* Sr2Bi2O2Se3 (C2/m, no. 12), substitutional N on the Se site (N_Se), Wyckoff 2a (0, 0, 0), at the chemical potential limit that most favors the defect: r2SCAN with HSE06 band edges defect formation energy of the +1 charge state for E_F at the valence band edge 3.45 eV, defect formation energy of the -1 charge state for E_F at the valence band edge 3.71 eV
* La3Cu3Sb4 (I-43d, no. 220), Cu self-interstitial (Cu_i), defect formation energy minimized over growth conditions: r2SCAN with HSE06 band edges defect formation energy of the +1 charge state for E_F at the valence band edge 1.01 eV, defect formation energy of the 0 charge state for E_F at the valence band edge 1.54 eV
* Na4MgTeO6 (C2), interstitial H, in the growth that favours it most: r2SCAN with HSE06 band edges defect formation energy of the +1 charge state for E_F at the valence band edge -1.66 eV, defect formation energy of the 0 charge state for E_F at the valence band edge 1.93 eV, defect formation energy of the -1 charge state for E_F at the valence band edge 5.72 eV
* Sr3Al2As4 (C2/c, no. 15), substitutional O on the As site (O_As), 8f position, fractional coordinates 0.16, 0.08, 0.57, synthesis conditions most favouring the defect: r2SCAN+rVV10 with HSE06 band edges (remark: further charges may be stable) defect formation energy of the +1 charge state for E_F at the valence band edge 0.77 eV, defect formation energy of the -1 charge state for E_F at the valence band edge 3.43 eV
* KSc2F7 (Cmmm, no. 65), H interstitial (H_i), defect formation energy minimized over growth conditions: r2SCAN with HSE06 band edges defect formation energy of the +1 charge state for E_F at the valence band edge -3.61 eV, defect formation energy of the 0 charge state for E_F at the valence band edge 3.15 eV, defect formation energy of the -1 charge state for E_F at the valence band edge 8.14 eV
* gamma-BiB3O6 (P21/c), Bi vacancy, in the growth that favours it most: r2SCAN with HSE06 band edges defect formation energy of the +1 charge state for E_F at the valence band edge 2.85 eV, defect formation energy of the -2 charge state for E_F at the valence band edge 7.21 eV, defect formation energy of the -3 charge state for E_F at the valence band edge 9.18 eV
* yttrium scandate (Pnma, no. 62), substitutional Zr on the Y site (Zr_Y), defect formation energy minimized over growth conditions: r2SCAN with HSE06 band edges defect formation energy of the +1 charge state for E_F at the valence band edge -3.67 eV, defect formation energy of the 0 charge state for E_F at the valence band edge 1.38 eV, defect formation energy of the -1 charge state for E_F at the valence band edge 6.70 eV, defect formation energy of the -2 charge state for E_F at the valence band edge 12.35 eV, defect formation energy of the -3 charge state for E_F at the valence band edge 18.20 eV
* bismuthinite (Bi2S3) (Pnma), Sn on Bi's site, site 4c at 0.01 0.25 0.17, in the growth that favours it most: r2SCAN+rVV10 with HSE06 band edges (remark: further charges may be stable) defect formation energy of the +1 charge state for E_F at the valence band edge -0.30 eV, defect formation energy of the 0 charge state for E_F at the valence band edge 0.72 eV, defect formation energy of the -1 charge state for E_F at the valence band edge 1.68 eV